[a hydrogen-like model (on r²SCAN+rVV10's band mass)] ordered In₀.₅Ga₀.₅As₀.₅P₀.₅ (space group R3m, no. 160), As-site Cl (remark: a hydrogen-like estimate): defect's deepest level by HSE06, from the nearer band edge = 0.03 eV
[a hydrogen-like model (on r²SCAN+rVV10's band mass)] CsCl-type BaS, S-site Br (remark: a hydrogen-like estimate): defect's deepest level by HSE06, from the nearer band edge = 0.01 eV, Br's donor level below the conduction-band bottom, by HSE06 = 0.01 eV
[a hydrogen-like model (on r²SCAN's band mass)] ZnInAlO4 (space group Cmcm), F on O's site (remark: a hydrogen-like estimate): defect's deepest level by HSE06, from the nearer band edge = 0.03 eV, dopant donor level below the conduction-band bottom, by HSE06 = 0.03 eV
[the study of a defect in HSE06 (with r²SCAN+rVV10's lattice and size correction)] Sc₂Te₃ (space group Fddd, no. 70), native Sc interstitial: defect's deepest level by HSE06, from the nearer band edge = 0.09 eV
[the study of a defect in HSE06 (with r²SCAN's lattice and size correction)] SrTi₂O₅ (space group Cmcm, no. 63), native Ti interstitial: defect's deepest level by HSE06, from the nearer band edge = 0.48 eV
[a hydrogen-like model (on r²SCAN's band mass)] CdIn₂SnAs₄ (space group I4̄2m, no. 121), Sn-site Ta (remark: a hydrogen-like estimate): defect's deepest level by HSE06, from the nearer band edge = 0.00 eV, Ta's donor level below the conduction-band bottom, by HSE06 = 0.00 eV
[a hydrogen-like model (on r²SCAN+rVV10's band mass)] ordered Bi₂Te₁.₅S₁.₅ (space group R3m, no. 160), Bi-site Zr (remark: a hydrogen-like estimate): defect's deepest level by HSE06, from the nearer band edge = 0.00 eV, Zr's donor level below the conduction-band bottom, by HSE06 = 0.00 eV
[the study of a defect in HSE06 (with r²SCAN's lattice and size correction)] WO3 (space group P21/c), interstitial C: defect's deepest level by HSE06, from the nearer band edge = 0.64 eV
[the study of a defect in HSE06 (with r²SCAN's lattice and size correction)] SrNb₂O₆ (space group P2₁/c, no. 14), H in an interstitial position: defect's deepest level by HSE06, from the nearer band edge = 0.46 eV, interstitial hydrogen's donor level below the conduction-band bottom, by HSE06 = 0.46 eV, formation energy of interstitial H⁺ at the valence-band top, from H2 gas, by HSE06 = -3.02 eV
[the study of a defect in HSE06 (with r²SCAN+rVV10's lattice and size correction)] In7AlAs8 (space group F-43m), interstitial Fe: defect's deepest level by HSE06, from the nearer band edge = 0.11 eV
[the study of a defect in HSE06 (with r²SCAN's lattice and size correction)] Sr₅W₃O₁₄ (space group Aea2, no. 41), Sr-site Zr: defect's deepest level by HSE06, from the nearer band edge = 0.71 eV
[a hydrogen-like model (on r²SCAN's band mass)] ordered ZnSn₀.₅Ge₀.₅N₂ (space group Pmn2₁, no. 31), Zn-site Al (remark: a hydrogen-like estimate): defect's deepest level by HSE06, from the nearer band edge = 0.02 eV, Al's donor level below the conduction-band bottom, by HSE06 = 0.02 eV
[a hydrogen-like model (on r²SCAN+rVV10's band mass)] Bi₂SnS₄ (space group R3̄m, no. 166), Bi-site Zr (remark: a hydrogen-like estimate): defect's deepest level by HSE06, from the nearer band edge = 0.00 eV, Zr's donor level below the conduction-band bottom, by HSE06 = 0.00 eV
[the study of a defect in HSE06 (with r²SCAN's lattice and size correction)] Ba₃V₄O₁₃ (space group C2/c, no. 15), Ba-site Zr: defect's deepest level by HSE06, from the nearer band edge = 1.80 eV
[the study of a defect in HSE06 (with r²SCAN's lattice and size correction)] defect spinel Zn₂Ti₃O₈, Al in an interstitial position: defect's deepest level by HSE06, from the nearer band edge = 0.61 eV
[the study of a defect in HSE06 (with r²SCAN's lattice and size correction)] Ba₂Ti₃O₈ (space group C2/m, no. 12), Ti-site I: defect's deepest level by HSE06, from the nearer band edge = 1.70 eV
[the study of a defect in HSE06 (in r²SCAN+rVV10's lattice)] Bi₄GeS₇ (space group P3̄m1, no. 164), Bi-site Nb: defect's deepest level by HSE06, from the nearer band edge = 0.01 eV
[the study of a defect in HSE06 (with r²SCAN's lattice and size correction)] Ca₁₀AlTi₈TaSi₁₀O₅₀ (space group P1̄, no. 2), Al-site Zr: defect's deepest level by HSE06, from the nearer band edge = 0.50 eV, Zr's donor level below the conduction-band bottom, by HSE06 = 0.50 eV
[the study of a defect in HSE06 (on r²SCAN's structures)] alpha-AgVO₃, vanadium-site Mo: defect's deepest level by HSE06, from the nearer band edge = 0.73 eV, dopant donor level below the conduction-band bottom, by HSE06 = 0.73 eV
[a hydrogen-like model (on r²SCAN+rVV10's band mass)] Sr3SbAs (space group P21/c), S on As's site (remark: a hydrogen-like estimate): defect's deepest level by HSE06, from the nearer band edge = 0.01 eV, S's donor level below the conduction-band bottom, by HSE06 = 0.01 eV
[a hydrogen-like model (on r²SCAN's band mass)] Ag3Hg2In3Te8 (space group P-4), Zr on In's site (remark: a hydrogen-like estimate): defect's deepest level by HSE06, from the nearer band edge = 0.00 eV, Zr's donor level below the conduction-band bottom, by HSE06 = 0.00 eV
[the study of a defect in HSE06 (with r²SCAN+rVV10's lattice and size correction)] Sr3ZnON2 (space group P4/mmm), La on Sr's site: defect's deepest level by HSE06, from the nearer band edge = 0.32 eV, dopant donor level below the conduction-band bottom, by HSE06 = 0.32 eV
[the study of a defect in HSE06 (with r²SCAN+rVV10's lattice and size correction)] Rb₂Pt(CN)₄ (space group Imma, no. 74), N-site O: defect's deepest level by HSE06, from the nearer band edge = 0.83 eV, dopant donor level below the conduction-band bottom, by HSE06 = 0.83 eV
[the study of a defect in HSE06 (with r²SCAN+rVV10's lattice and size correction)] ordered AlSb₀.₂₅As₀.₇₅ (space group P4̄3m, no. 215), Al-site Zr: defect's deepest level by HSE06, from the nearer band edge = 0.17 eV, Zr's donor level below the conduction-band bottom, by HSE06 = 0.17 eV
[a hydrogen-like model (on r²SCAN+rVV10's band mass)] Bi₂GeTe₄ (space group R3̄m, no. 166), Te-site Br (remark: a hydrogen-like estimate): defect's deepest level by HSE06, from the nearer band edge = 0.00 eV, Br's donor level below the conduction-band bottom, by HSE06 = 0.00 eV
[the study of a defect in HSE06 (with r²SCAN's lattice and size correction)] CaGa2O4 (space group Pna21), Sb on Ca's site: defect's deepest level by HSE06, from the nearer band edge = 1.63 eV
[the study of a defect in HSE06 (with r²SCAN+rVV10's lattice and size correction)] α-MoO3 (space group Pnma), interstitial H: defect's deepest level by HSE06, from the nearer band edge = 1.06 eV, interstitial hydrogen's donor level below the conduction-band bottom, by HSE06 = 1.06 eV, formation energy of interstitial H⁺ at the valence-band top, from H2 gas, by HSE06 = -2.25 eV
[a hydrogen-like model (on r²SCAN's band mass)] MgZn2Se3 (space group Cc), Br on Se's site (remark: a hydrogen-like estimate): defect's deepest level by HSE06, from the nearer band edge = 0.03 eV, dopant donor level below the conduction-band bottom, by HSE06 = 0.03 eV
[a hydrogen-like model (on r²SCAN's band mass)] rock-salt SrO, O-site F (remark: a hydrogen-like estimate): defect's deepest level by HSE06, from the nearer band edge = 0.02 eV, F's donor level below the conduction-band bottom, by HSE06 = 0.02 eV
[the study of a defect in HSE06 (on r²SCAN's structures)] RbV₃O₈ (space group P2₁/m, no. 11), O-site F: defect's deepest level by HSE06, from the nearer band edge = 1.05 eV, dopant donor level below the conduction-band bottom, by HSE06 = 1.05 eV
[the study of a defect in HSE06 (with r²SCAN's lattice and size correction)] CuGaSeS (space group I2₁2₁2₁, no. 24), Ga-site Zr: defect's deepest level by HSE06, from the nearer band edge = 0.53 eV, Zr's donor level below the conduction-band bottom, by HSE06 = 0.53 eV
[the study of a defect in HSE06 (with r²SCAN's lattice and size correction)] Mg₂GeO₄ (space group Pnma, no. 62), Mg-site Bi: defect's deepest level by HSE06, from the nearer band edge = 1.04 eV